VTeI (P21/m); r2SCAN+rVV10; computed least direct gap: 0.70 eV; computed band gap with spin-orbit coupling: 0.46 eV